We ran PET-MAD-S 1.6 (machine-learned potential) on Al<sub>2</sub>Ge in P-3m1 and found that its E<sub>form</sub> is 0.20 eV per atom. We ran GGA-PBEsol on Ta2CrC3 in C2/m and found that its E<sub>form</sub> is -0.39 eV per atom. We ran GGA-PBE on AgCo<sub>10</sub>Ni in P3m1 and found that its E<sub>form</sub> is 0.10 eV per atom. When LaAlO3 in P3m1 is calculated with GGA-PBEsol, the E<sub>form</sub> is -2.82 eV per atom. In the lab, LaAlO3 (R-3c) shows a formation enthalpy of -3.7185 eV/atom (298 K). When MoN<sub>2</sub>Ta in P-3m1 is calculated with RPBE (remark: doubtful: it includes the strain energy of another functional's geometry), the E<sub>form</sub> is -0.48 eV per atom. When Al<sub>4</sub>AsN<sub>2</sub>P in P-42m is calculated with PET-OMAD-S (machine-learned potential), the E<sub>form</sub> is -0.68 eV per atom. We ran GGA-PBE on O<sub>6</sub>Sr<sub>2</sub>TiZr in P4mm and found that its E<sub>form</sub> is -3.17 eV per atom. We ran GGA-PBEsol on Ag<sub>3</sub>Cu<sub>3</sub>Sn<sub>2</sub> in Pm and found that its E<sub>form</sub> is 0.02 eV per atom. We ran PBE+U on DyMn<sub>2</sub>O<sub>6</sub>Y in P3 and found that its E<sub>form</sub> is -3.07 eV per atom. We ran LAK on CdO<sub>6</sub>WZn<sub>2</sub> in Imm2 (remark: doubtful: it includes the strain energy of another functional's geometry) and found that its E<sub>form</sub> is -1.72 eV per atom. When InSb in P4/mmm (started as P4/mmm) is calculated with optB88-vdW, the E<sub>form</sub> is 0.09 eV per atom. When InSb (F-43m) is measured, the formation enthalpy is -30.5 kJ/mol (298.15 K). We ran PET-MAD-S 1.6 (machine-learned potential) on BrClK<sub>2</sub> in P4mm and found that its E<sub>form</sub> is -2.12 eV per atom. When YScPb in I4/mmm is calculated with r²SCAN, the E<sub>form</sub> is -0.65 eV per atom. When a two-dimensional structure of Bi<sub>4</sub>S<sub>3</sub>Se<sub>3</sub> is calculated with TPSS (remark: doubtful: it includes the strain energy of another functional's geometry), the E<sub>form</sub> is -0.37 eV per atom. We ran GGA-PBEsol on C<sub>3</sub>Si<sub>2</sub>Sn in P3m1 (remark: doubtful: it includes the strain energy of another functional's geometry) and found that its E<sub>form</sub> is 0.22 eV per atom. When W3MoSe6Te2 in Pmm2 is calculated with optB88-vdW (remark: doubtful: it includes the strain energy of another functional's geometry), the E<sub>form</sub> is -0.42 eV per atom.